Calculated properties

[DFT-LDA] CoCuIn in P3m1, trigonal: lattice parameter a = 4.194 Å, c-axis lattice parameter = 5.204 Å, mass density = 9.943 g/cm³, nearest-neighbor distance averaged over all atoms = 2.535 Å, shortest Co–X distance (X in the first shell) = 2.542 Å, maximum distance from Co to its first-shell neighbors = 3.012 Å
[PW91] Cl₆K₂Sn in Fm3̄m, cubic: CBM effective mass = 0.53 m_e
[PET-OMat-S (machine-learned potential)] CoIrRuTa in Pmmm, orthorhombic, -1.5% biaxial strain in the (100) plane, other dimensions held: total energy per atom referenced to zero strain = 11.87 meV per atom, average in-plane stress (σ_xx + σ_yy)/2 (tensile > 0) = -9.372 GPa
[r2SCAN+D3(BJ)] InSSb₃Se₃Te₂ in Cm, monoclinic (remark: doubtful: it includes the strain energy of another functional's geometry): formation energy per atom = -0.25 eV per atom
[DFT (PBEsol)] Ge2HfN4 in Pm: V/N = 13.7 A^3/atom
[GFN1-xTB (tight binding)] GeNi₄Si₃ in Pm, monoclinic, +1% uniaxial strain along [100] (remark: doubtful: it relaxed to a cell whose proportions differ from the given one's by over 8%): total energy per atom referenced to zero strain = 0.314 meV per atom, uniaxial stress σ (positive in tension) = 0.795 GPa
[PW91] CaO₆SrZr₂ in P4/mmm, tetragonal: CBM effective mass = 0.50 m_e
[r2SCAN meta-GGA] CaLi₄MgSi₂ in R3m, rhombohedral, +2% biaxial strain in the (0001) plane, other dimensions held (remark: doubtful: so small a gap may close between the k-points): computed band gap = 0.04 eV
[DFT-LDA] SiGe in P3m1, +3.6% uniaxial strain along [11-20], other dimensions held: total energy per atom referenced to zero strain = 13.71 meV per atom, uniaxial stress σ (positive in tension) = 5.730 GPa
[RPBE] In₂Ni₃Pd in P6̄m2, hexagonal: near-Fermi-level density of states (DOS, window half-width ≈ 0.2 eV) = 0.943 states/eV per atom
[DFT (PBE)] Al₂C₃Ti₅ MAX phase, -2% biaxial strain in the (0001) plane: V/N = 12.9 A^3/atom
[SCAN] hexagonal Gd2O3 in P-3m1: net spin moment = 2.80 μB/atom
[revTPSS] HgP4 in P21/c (remark: doubtful: it includes the strain energy of another functional's geometry): formation energy per atom = 0.08 eV per atom
[DFT (PBEsol)] O₅Sn₂Te in C2/c, monoclinic: CBM effective mass = 0.42 m_e
[DFT (PBE)] TaTe₈V in P422, tetragonal, +3.6% biaxial strain in the (110) plane: net spin moment = 0.09 μB/atom
[PET-OMat-S (machine-learned potential)] Cu₄GaO₈Ta in I4̄m2, tetragonal: single-crystal elastic constant C44 = 25.91 GPa
[SCAN] MgO₆Sn₅ in Cm, monoclinic (remark: doubtful: it includes the strain energy of another functional's geometry): formation energy per atom = -1.57 eV per atom
[DFT (PBE)] antiperovskite CNi₃Zn, +1% biaxial strain in the (001) plane: computed band gap = 0.00 eV
[HSEsol] PbSb2O6-type CaO₆Sb₂, +2.4% biaxial strain in the (10-10) plane: computed band gap = 4.36 eV [experimental value: unstrained CaO6Sb2 (layered structure, P-31m): band gap 3.6 eV]
[DFT (PBE)] HgS₄Zn₃ in P3m1, trigonal: V/N = 21.4 A^3/atom
[DFT (PBE)] Al₁₀MoW in P312, trigonal, -2% biaxial strain in the (0001) plane: V/N = 15.0 A^3/atom
[r2SCAN meta-GGA] CO₃Tl₂ in C2/m, monoclinic, +4.5% biaxial strain in the (010) plane: lattice parameter a = 11.52 Å, unit-cell edge length b = 5.357 Å, c-axis lattice parameter = 7.231 Å, mass density = 7.087 g/cm³, nearest-neighbor distance averaged over all atoms = 1.778 Å, shortest C–X distance (X in the first shell) = 1.295 Å [experimental value: unstrained CO3Tl2 (monoclinic, C2/m): density 7.11 g/cm³ (298 K)]
[MACE-MPA-0 (machine-learned potential)] C₃CrMoTa in P3m1, trigonal: V/N = 10.0 A^3/atom
[SevenNet-0 (machine-learned potential)] B2 AgMg in Pm3̄m, cubic, +1.5% biaxial strain in the (111) plane, other dimensions held (remark: without LO-TO splitting): highest optical phonon frequency at Γ = 171 cm^-1
[HSE06@PBE] 6H-ZnS in P63mc, +1.6% biaxial strain in the (0001) plane: computed band gap = 3.24 eV [experimental value: unstrained ZnS (6H, P63mc): band gap 3.84 eV]
[MACE-MPA-0 (machine-learned potential)] ZrCrN2 in P-3m1 (remark: not the ground state): formation energy per atom = -0.78 eV per atom
[rev-vdW-DF2] BrGaS in Pmmn, orthorhombic (remark: doubtful): CBM effective mass = 0.64 m_e
[PET-OMAD-S (machine-learned potential)] BiSe₂Tl in R3̄m, rhombohedral, +1.2% biaxial strain in the (0001) plane: total energy per atom referenced to zero strain = 1.260 meV per atom, average in-plane stress (σ_xx + σ_yy)/2 (tensile > 0) = 0.589 GPa
[RPBE+D3] AlBNP in P6̄m2, hexagonal, +2% uniaxial strain along [11-20]: total energy per atom referenced to zero strain = 6.398 meV per atom, uniaxial stress σ (positive in tension) = 7.130 GPa
[r2SCAN meta-GGA] Ba₂Hf₃O₉Sr in P4/mmm, tetragonal: formation energy per atom = -3.64 eV per atom
[DFT (PBE)] MnPdTe₂ in P3̄m1, trigonal, -0.5% uniaxial strain along [0001]: near-Fermi-level density of states (DOS, window half-width ≈ 0.2 eV) = 0.515 states/eV per atom, spin polarization around the Fermi energy = 16.01 %, highest spin magnetic moment among all atomic sites = 3.421 Bohr magnetons
[r2SCAN meta-GGA] Co5Cu in P-62m: net spin moment = 1.45 μB/atom